At the r²SCAN+rVV10 level, AcPt2Sn [Pmma] shows a ΔHf of -0.98 eV atom⁻¹.
At the HSE06+D3 level, monoclinic Tl2Hg3Cl12 [P2/m] shows a theoretical minimum direct band gap of 3.44 eV, a ρ of 4.99 g/cc and an energy above the convex hull of competing phases of 24 meV/atom.
At the r2SCAN level, monoclinic CsPdSi [C2/m] shows a mean atomic volume of 39.6 A^3/atom.
According to VASP (PBE), the diamond (111) surface with 2/3 ML of H and 1/3 ML of N has an energy of grafting of 0.172 eV per site and an ionisation potential Ip of 4.23 eV.
At the r²SCAN+rVV10 level, B2 LiMg shows a ρ of 1.29 g/cc, an E_coh of 1.77 eV atom⁻¹ and an electronic density of states at the Fermi level N(EF) of 0.393 per eV per atom.
At the r²SCAN+rVV10 level, monoclinic Ca4AsCl5 [C2/m] shows a mean atomic volume of 27.4 A^3/atom.
At the PBE segregation energy in McLean's isotherm level, Cu with 0.1% Zr, 140 nm grains and Σ5(310) boundaries shows an intragranular solute concentration of 0.018 at%.
According to RPBE, Os(0001) (ε = +2%, T = 400 °C, p = 100 Pa) has an E_exch with layer 2 (minimum) of 0.00 eV, an activation energy of the reaction between O and H atoms of 1.67 eV and an activation barrier for OH + H of 0.86 eV.
According to r2SCAN, cubic NdRhSi [P2_13] (remark: 4f moments left out) has a net magnetization of 0.00 μB per atom.
At the r2SCAN level, hexagonal Pt2Si3 [P6_3/mmc] shows a mean atomic volume of 15.9 A^3/atom.
According to PBE, a (210)-oriented surface of cubic CeOs3 [Pm-3m] has an E_surf of 0.92 J m-2.
At the r²SCAN+rVV10 level, a (110)-oriented surface of alpha-Ta5Si3 shows an E_surf of 3.14 J m-2.
At the r²SCAN+rVV10 level, tetragonal KNaO [P4/nmm] shows a ΔHf of -1.30 eV atom⁻¹.
At the PBEsol level, 3C-BN (9 µm thick, doping 2e15 cm⁻³) shows a mixing energy relative to the binary end members of 0.0 meV/atom.
At the r²SCAN-D4 geometry with tabulated atomic radii level, Si-doped AlPO4 (ATS topology) with a charge-balancing proton shows a pore-limiting diameter (PLD) of 5.9 Å.
At the VASP (PBEsol with hybrid band edges) level, WSe2, doped with 10^19.9 cm⁻³ Ta, grown at 500 °C with anion share 0.6 (remark: an upper limit) shows a compensating charge density (log10 of the value in cm⁻³) of 12.
According to VASP (PBE, one k-point), Te in 2 µm thick Si doped to 8 × 10¹⁵ cm⁻³ has a first trap level above Ev of 0.506 eV, a depth of the last level below the conduction band edge of 0.382 eV and a log10 of the dark current density of -17.1 A/cm².
According to r2SCAN, a (311)-oriented surface of cubic Ba2PtHg [Fm-3m] has an E_surf of 0.36 J m-2.
At the r2SCAN level, tetragonal CsInO2 [I-42d] shows a ρ of 5.52 g/cc, an energy above the convex hull of competing phases of 2 meV/atom and an E_coh of 3.87 eV atom⁻¹.
According to r²SCAN+rVV10, rhombohedral CsAcTe2 [R-3m] has a ΔHf of -1.78 eV atom⁻¹.
According to r2SCAN, tetragonal Os2AuAl3 [P4/mmm] has a theoretical band gap of 0.00 eV.
At the r²SCAN+rVV10 level, monoclinic Ca3Be4Zn2As6 [C2/c] shows a mean atomic volume of 18.5 A^3/atom.
At the HSE06 level, trigonal AgTi2TaS6 [P-31m] shows a theoretical band gap of 0.00 eV.
According to r²SCAN+rVV10, against HSE06's band edges, the hydrogen interstitial in rhombohedral CsErS2 [R-3m] (remark: 4f levels left out) has a distance of the deepest charge transition level from the closer band edge of 1.00 eV, a donor depth below Ec of 1.00 eV and an acceptor ionisation energy (EA − EV) of 1.99 eV.
According to our DFT code (PBEsol), HfO2: monoclinic HfO2 with 1 O and 4 H added, in charge state +2, structure b5cf66 has a ΔE vs. initial structure of -0.16 eV.
According to r2SCAN, K3LaF6 [P21/c] has a ΔHf of -3.52 eV atom⁻¹.
At the r²SCAN+rVV10 level, orthorhombic KAlSbH [Pmn2_1] shows a ρ of 3.08 g/cc and an E_coh of 2.87 eV atom⁻¹.
According to r2SCAN, tetragonal Sr2Sm8S9F10 [I-4m2] has a Wulff-shape surface energy Σγ_hkl A_hkl/ΣA_hkl of 0.49 J m-2, a percentage area of the main crystallographic form in the equilibrium habit of 57 %, an equilibrium crystal shape (ECS) flatness of 2.8, an elongation ratio of the Wulff shape of 1, a sphericity of the Wulff shape of 0.76 and a formation energy ΔEf for a 5 nm crystallite of -3.257 eV atom⁻¹.
At the PBE level, cubic Ce3InN [Pm-3m] shows a ρ of 7.59 g/cc, an energy above the convex hull of competing phases of -86 meV/atom, an E_coh of 4.96 eV atom⁻¹ and an electronic density of states at the Fermi level N(EF) of 1.12 per eV per atom.
At the PBEsol level, tetragonal LaPtAgSn2 [P4/nmm] shows a ΔHf of -0.74 eV atom⁻¹.
At the r²SCAN+rVV10 level, tetragonal Cs2PdBr4F2 [I4/mmm] shows a ρ of 4.49 g/cc, an energy above the convex hull of competing phases of 67 meV/atom and an E_coh of 3.05 eV atom⁻¹.
According to r2SCAN, Ruddlesden-Popper Sr2FeO4 has a ΔHf of -2.53 eV atom⁻¹.